Computed values

Q: What does HSE06@PBE give for rutile tin(IV) oxide in #136?
A: The theoretical widest DOS gap near the Fermi level E_F is 2.728 eV and the theoretical E_LUMO − E_HOMO is 2.728 eV.
Experimentally, SnO2 (P42/mnm) has a band gap of 3.6 eV (n-type).

Q: What does PBE0@PBE give for ZnMgO₂ in #166?
A: The theoretical widest DOS gap near the Fermi level E_F is 5.203 eV and the theoretical E_LUMO − E_HOMO is 5.203 eV.
In experiments on Mg0.5Zn0.5O (alloy), the band gap is 4.5 eV (film).